Calculated properties

Calculations on an ordered monolayer of the phosphonic acid C6H6F9O3P (R-PO(OH)2 → RPO3H* + H*, R = 1H,1H,2H,2H-perfluorohexyl, H* on a surface anion) on bare (10-10)-oriented GaN surface (2.03 molecules per nm², 1 per cell) with rev-vdW-DF2 (remark: this kind of calculation missed its lab check; protons moved, so the layer isn't quite the equation's product) yield a height of the monolayer's topmost atom above that of the uncoated surface, excluding hydrogen atoms of 7.5 angstrom.
With rev-vdW-DF2, we obtain for an ordered monolayer of the aminosilane C10H17NSi (O-H* + R-SiMe2(NMe2) → O-SiMe2R* + HNMe2, R = phenyl) on hydroxylated wurtzite ZnO(0001), with 5.6 bridging OH per nm² (2.22 molecules per nm², 2 per cell) (remark: this kind of calculation missed its lab check; the polar slab has an unscreened field) a height of the monolayer's topmost atom above that of the uncoated surface, excluding hydrogen atoms of 4.8 angstrom.
Calculations on an ordered monolayer of the carboxylic acid C5H10O2 (R-COOH → RCOO* + ½ H2, R = butyl) on bare (110)-oriented RuAl surface (5.32 molecules per nm², 2 per cell) with rev-vdW-DF2 (remark: this kind of calculation missed its lab check; r2SCAN+rVV10's magnetism here may be an artefact) yield a height of the monolayer's topmost atom above that of the uncoated surface, excluding hydrogen atoms of 7.0 angstrom.
With rev-vdW-DF2, we obtain for an ordered monolayer of the phosphonic acid C12H27O3P (R-PO(OH)2 → RPO3H* + ½ H2, R = dodecyl) on clean Ru(10-10) (4.36 molecules per nm², 1 per cell) (remark: this kind of calculation missed its lab check) a height of the monolayer's topmost atom above that of the uncoated surface, excluding hydrogen atoms of 15.2 angstrom.
Calculations on an ordered monolayer of the carboxylic acid C5H10O2 (R-COOH → RCOO* + ½ H2, R = butyl) on bare Ni(111) (3.85 molecules per nm², 1 per cell) with rev-vdW-DF2 (remark: this kind of calculation missed its lab check) yield a height of the monolayer's topmost atom above that of the uncoated surface, excluding hydrogen atoms of 6.1 angstrom.